Task: estimate the r2SCAN result for ZnAg₆F₈ (R3̄, No. 148).
Answer: incompressibility 78 GPa

Q: What does r2SCAN give for Nb4FeSi3 (I4/mcm)?
A: The incompressibility is 196 GPa.